Calculated properties

With TASK, we obtain for V_O with added H near the a-HfO2/a-In3GaZn2O8 interface (a-In3GaZn2O8 side of interface 1, d = 1.2 Å) (remark: one site in one model; the glass itself may hold the carrier; the passivant doesn't stay bonded at the defect; the same calculation in HSE06 missed its lab check) a Fermi level above the amorphous In3GaZn2O8 VBM at which charge states +2 and +1 have equal formation energy of 0.68 eV.

Calculations on an H atom (neighbours Zn at 1.81 Å (which has 4 O), In at 1.89 Å (4 O); nearest O at 2.38 and 2.52 Å) at interstitial H (charge -1; as H on metal; nearest metals Zn at 1.8 Å, In at 1.9 Å, Ga at 2.9 Å, Zn at 3.1 Å and In at 3.1 Å) in non-crystalline In–Ga–Zn oxide with [In]:[Ga]:[Zn] = 3:2:1 with r²SCAN (remark: such values missed their lab check, which had only other elements; a learned potential made the glass; usually not the lowest form at this charge) yield a NQCC C_Q for ²H of 0.062 MHz and an asymmetry parameter of the nuclear quadrupole interaction of 0.02.

With RPBE on rescaled r²SCAN geometries, we obtain for a free-standing wire, 1.65 nm across and running along [110], of WSi2 (I4/mmm) (72 atoms/cell, cell formula W24Si48) (remark: functionals differ widely on its moments; its moments gain little, and may vanish with more k-points) a highest atom-resolved magnetic moment of 0.14 μ_B, a minimum local magnetic moment (negative if antiparallel to the largest) of 0.00 μ_B and a net magnetic moment per 72-atom cell (sum of atomic moments) of 0.58 μ_B.

With PBEsol ΔSCF on r²SCAN+rVV10 geometries, we obtain for a surface N atom (bonded to 2 H and 2 Hf; level with the surface's top heavy atom; one of 4 alike) of aminated (001) surface of monoclinic HfO2 with 3.8 bridging NH2 and 3.8 bridging OH groups per nm² (remark: its lab check passed, but had no case like this; the surface is metastable, as it has a lower form) a N 1s core ionization energy (vacuum-level reference, calibrated using one measured peak) of 402.22 eV.

With DD-r²SCAN, we obtain for C on O's site next to interstitial Li in beta-Ga2O3 (C2/m) (in its lowest form at each charge) (remark: not checked against measurements) an Ω_rel for q = -1 with E_F at the valence-band maximum of 14.4 Å³, a relaxation volume ΔV_rel of the -1 charge state, Fermi energy at the conduction band edge of 7.2 Å³, a change in formation energy per unit tensile biaxial strain in the (001) plane for charge state -1 with the Fermi level at the valence band maximum of -295 meV/% and a slope of defect formation energy vs. tensile strain, uniaxial stress along [100], charge -1, Fermi level at the valence band edge of -157 meV/%.

Calculations on gaseous TeI2 (name: tellurium diiodide) with binary-encounter-Bethe (BEB) theory on Hartree-Fock orbitals with an ωB97M-V threshold (remark: not checked against measurements) yield a maximum total ionisation cross section by electron impact of 15.6 Å² and an electron impact energy at maximum σ_ion of 52 eV.

Calculations on the aqueous cleavage of the Si-H bond of SiH(SiH3)2-H (a cluster model of silicon) by NH3 (3 further explicit waters, etchant at 1 mol/L, direct path with no adduct) with ωB97M-V/SMD//B3LYP-D4 (remark: this method missed its lab check; the change with temperature is unreliable; rough, as its top isn't a saddle) yield a Gibbs free energy barrier at 80 °C (largest rise from the reactants or any preceding minimum) of 174.4 kJ mol⁻¹ and a log10 of the per-bond transition state theory rate in s⁻¹ at 80 °C in 1 M etchant of -12.9.

Calculations on V_O in a-In-Ga-Zn-O (In:Ga:Zn = 1:1:2) (sample #5, 162 atoms) with HISS + transition-state theory with r²SCAN prefactors (remark: a learned potential made the glass; not checked against measurements) yield an Arrhenius activation energy of the defect diffusivity (q = +2, 100–400 °C) of 1.39 eV and an Arrhenius pre-exponential of the diffusivity as log10(D_0 in cm²/s), q = +2, T = 100–400 °C of -1.1.

Calculations on zinc atom replacing molybdenum in a free-standing 2H-MoSe2 monolayer with HSE06 (remark: such sites, shapes and spins missed their lab check) yield a Bader net charge on zinc in charge state -1 of 0.88 e, a nearest-neighbor distance of the Zn atom (to Se) in the -2 charge state of 2.59 Å and a Bader net charge on zinc in charge state -2 of 0.89 e.

With r²SCAN+rVV10, we obtain for zinc- and zirconium-codoped wurtzite AlN, with 16.7% and 16.7% of cation sites occupied, respectively (unstressed, disorder represented by a single Al32Zn8Zr8N48 quasirandom cell) an effective number of nearest neighbors of Al of 3.9, a mean bond length at Al sites of 1.899 Å, an effective number of nearest neighbors of Zn of 3.9, a mean bond length at Zn sites of 2.037 Å, an effective number of nearest neighbors of Zr of 4.0 and a mean bond length at Zr sites of 2.064 Å.

With r²SCAN, we obtain for Si3N4 (P63/m) (β-Si3N4 prototype, compression ∥ [0001], all other σ_ij = 0) (remark: past the peak, where the crystal may have given way; past the first instability in r2SCAN) a strain energy at 26% compressive strain of 2030.1 meV/atom.

Calculations on an interstitial C atom (C(i)) in alpha-quartz SiO2 (P3221) (charge state 0, C1 symmetry) with PBEsol at r²SCAN's lattice yield a length of the defect's C-O bond of 1.234 Å.

With rev-vdW-DF2, we obtain for the reaction Cu(hfac)* + O* → Cu(CF3C(O)CC(CF3)O)* + OH* on Cu(111) (hfac: hexafluoroacetylacetonate) (remark: this method puts whole depositions too far uphill) a reaction energy for separately adsorbed reactants and products of 0.27 eV.

Calculations on gaseous YH (name: yttrium monohydride) with CCSD(T)//ωB97X-D3(BJ) (remark: not checked against measurements; spin-contaminated) yield a vertical electron affinity EA_v of 0.28 eV.

With r²SCAN, we obtain for the 13 O atoms (those within 4 Å of the defect) at an O vacancy holding one H (charge -1; as H on metal; the missing O was bonded to 1 In, 2 Ga and 1 Zn; nearest metals Ga at 2.0 Å, Zn at 2.0 Å, Ga at 2.2 Å, In at 2.4 Å and Zn at 3.3 Å) in amorphous form of InGaZnO4 (remark: not checked against measurements; a learned potential made the glass; it may ionize in a larger cell; metals trap two of the electrons, and in HSE06 such forms are almost never as stable as charge +1; without the cell's charged background, about 0.2 eV higher per unit of positive charge) an initial-state contribution to the mean oxygen 1s binding-energy shift from the same atoms in the absence of the defect of -0.07 eV.

With r²SCAN, we obtain for lutetium-doped Al0.83Sc0.17N, hexagonal BN-like polymorph with planarity enforced, 12.5% cation-site doping (unstressed, disorder represented by a single Al34Sc8Lu6N48 quasirandom cell) (remark: the same calculation in HSE06 missed its lab check) a calculated bandgap energy (counting any defect levels) of 2.14 eV.

Calculations on SiH4 adsorbed on hydroxylated MgO(111), with 13.1 bridging OH per nm² (associative (non-dissociative) adsorption at 1.09 nm⁻²) with RPBE-D3//r²SCAN+rVV10 (remark: not checked against measurements) yield an E_ads (negative for stable adsorption) of -0.25 eV.

With HSE06 (partly with r²SCAN force constants) + T-matrix and Boltzmann transport, we obtain for interstitial H in diamond cubic Si (Fd-3m) (charge -1, no free-carrier scattering) (remark: the same calculation in r2SCAN missed its lab check on dopants that give free carriers; from a small supercell, whose images affect the defect strongly) a lattice thermal conductivity κ_L (300 K, 1e17 defects/cm³) of 174 W/m-K, a lattice thermal conductivity at 300 K for a defect concentration of 1 × 10¹⁸ cm⁻³ of 173 W/m-K, a lattice heat conductivity for 1 × 10¹⁹ defects per cubic centimeter at 300 K of 165 W/m-K, a κ_L at 300 K with 1 × 10²⁰ defects/cm³ of 130 W/m-K and a k_L (300 K, defect conc. 1e21 cm⁻³) of 75.1 W/m-K.

Calculations on a Zr-on-Al substitution (Zr(Al)) in zinc-blende AlP (net charge +1 per defect, number density 1 x 10^20/cm^3, scattering by free charge carriers excluded) with HSE06 (partly with r²SCAN force constants) + T-matrix and Boltzmann transport (remark: the same calculation in r2SCAN missed its lab check on dopants that give free carriers; the defect's scattering is probably a little low; from a small supercell, whose images affect the defect strongly) yield a relative reduction in κ_ph (300 K) of 59 % and a defect-induced thermal resistivity at 300 K of 14 m K/kW.

Calculations on the gas-phase dissociative ionization e⁻ + IrMe(CO)2 → Ir(CO)2⁺ + CH3 + 2 e⁻ with ωB97M-V//ωB97X-D3(BJ) (remark: not checked against measurements; a ground state's spin is unsure) yield a thermodynamic threshold (T = 0 K) of 10.73 eV.

With HSE06 on r²SCAN+rVV10 geometries, we obtain for monoclinic (P21/c) HfO2 with Cd on 6.25% of the cation sites and compensating vacancies on 3.12% of the O sites (stress-free, one quasi-random Hf30Cd2O62 cell) (remark: not checked against measurements) a ΔE relative to the polar Pca2_1 phase of -60.0 meV per formula unit.

Calculations on Cu at the fcc Al Σ7 (321)[-111] symmetric tilt GB (solute coverage of one atom per 1.19 nm²) with PBEsol (remark: only its sign in r2SCAN was checked against measurements) yield a ΔW_sep per solute atom (Rice-Wang), as-cleaved solute site, negative for embrittlement of 0.33 eV.

With r²SCAN+rVV10, we obtain for InMe3 adsorbed on fluorinated α-Al2O3(0001), with 15.3 bridging F per nm² (associative (non-dissociative) adsorption at 0.73 nm⁻²) a smallest interatomic distance between non-bonded adsorbate In and surface F atoms of 3.36 Å.

Calculations on the gas-phase dissociative ionization e⁻ + MgH(iPr) → Mg(iPr) + H⁺ + 2 e⁻ with CCSD(T)//ωB97X-D3(BJ) (remark: not checked against measurements) yield a thermodynamic threshold (T = 0 K) of 16.51 eV.

With r²SCAN, we obtain for the H–N complex (H(i)–N(O)) in bixbyite Y2O3 (charge 0, atom: O with 4 Y at 2.23 to 2.37 Å, 2.9 Å from the defect) a ground-state Bader charge of O of -1.47 e and a Δq_Bader(O) relative to the pristine bulk of 0.00 e.

Calculations on an O atom (bonded to 1 In and 3 Zn; 3.53 Å from the defect) at an O vacancy holding two H (charge +2; as one H on metal and a hydroxyl; the missing O was bonded to 2 In and 2 Zn; nearest metals Zn at 1.8 Å, Zn at 2.3 Å, In at 2.5 Å, In at 2.6 Å and Zn at 2.8 Å) in amorphous In-Zn oxide (In:Zn = 1:3) with r²SCAN (remark: not checked against measurements; a learned potential made the glass; without the cell's charged background, about 0.2 eV higher per unit of positive charge; with the core hole its sign may differ) yield an initial-state O 1s core-level binding energy shift relative to the O average in the defect-free film of -0.20 eV and an initial-state ΔBE(O 1s) vs. the same atom without the defect of -0.06 eV.

With PBE0-D3(BJ)//ωB97X-D3(BJ), we obtain for the gas-phase ion-pair formation e⁻ + GeCl3(OiPr) → GeCl3⁻ + OiPr⁺ (rearranged) + e⁻ (remark: not checked against measurements) a thermodynamic threshold (T = 0 K) of 5.42 eV.

Calculations on TiSi2 (Cmcm) (stoichiometric crystal) with PBEsol + transition-state theory with r²SCAN vibrations (remark: the same calculation in r2SCAN missed its lab check on diffusion in compounds; leaves out a mechanism that could be faster; a lower path may exist) yield a local Arrhenius slope at 300 °C, as an activation energy, of the net-transport (not tracer) diffusivity of Ti in the a direction of 4.37 eV, a base-10 logarithm of the net-transport diffusion coefficient of titanium along [100], as distinct from its tracer value, in cm²/s at 100 °C of -58.4, a base-10 logarithm of the net-transport diffusion coefficient of titanium along [100], as distinct from its tracer value, in cm²/s at 300 °C of -37.8 and a base-10 logarithm of the net-transport diffusion coefficient of titanium along [100], as distinct from its tracer value, in cm²/s at 400 °C of -32.1.

Calculations on Fe migration by the vacancy mechanism in TiN (Fm-3m) (on Ti's site, paired with a vacancy of Ti) with RPBE on r²SCAN geometries yield a magnetic moment of Fe in the lowest-energy state of 3.00 μ_B.

With HSE06-D3(BJ)//r²SCAN+rVV10, we obtain for the etch step (*Ge)(*Si)SiF2 + F(g) → (*Ge)SiF3 + *Si• (F• breaking the Si-Si back bond; once the site has reacted with 1 F2) on F-terminated Si0.5Ge0.5(100)-(2×1) surface with one F per dimer atom (starting site geometry: one Si bound to F (1.59 Å), F (1.59 Å), Si (2.34 Å) and Ge (2.38 Å), cell area: 1.22 nm²) (remark: not checked against measurements; one random arrangement of the alloy; the path was followed in a higher electronic state) a reaction energy from the separated reactants to the product of -3.80 eV.

Calculations on a shorted metal-ferroelectric-metal structure of Pca2_1 Hf0.5Zr0.5O2(001) with Pt(110) as top and bottom electrodes (8 cation planes thick, ordered alloy, fcc Pt strained to fit the film, abrupt single-domain model, polarization counted from cubic fluorite, polarized from bottom to top, with one O vacancy in the outermost layer at the bottom interface, one per 79 Å², neutral cell) with r²SCAN+rVV10 (remark: not checked against measurements; the electrode is strained by up to 5.7%; an electrode reconstructed) yield a distance from the removed atom's site to the nearest zirconium after ionic relaxation of 2.25 Å, a distance from the removed atom's site to the nearest platinum after ionic relaxation of 1.92 Å, a distance from the removed atom's site to the nearest oxygen after ionic relaxation of 2.40 Å and a distance from the removed atom's site to the nearest hafnium after ionic relaxation of 2.27 Å.

Calculations on an O atom (bonded to 2 In and 2 Zn; to 1 In and 2 Zn without the defect; 3.98 Å from the defect) at interstitial H (charge +1; as a hydroxyl; nearest metals In at 2.5 Å, In at 2.6 Å, In at 2.7 Å, In at 2.7 Å and In at 3.0 Å) in amorphous In-Ga-Zn oxide (In:Ga:Zn = 5:1:3) with r²SCAN (remark: such values missed their lab check; a learned potential made the glass) yield a C_Q (e²qQ/h) of ¹⁷O of -4.13 MHz and an asymmetry parameter of the nuclear quadrupole interaction of 0.29.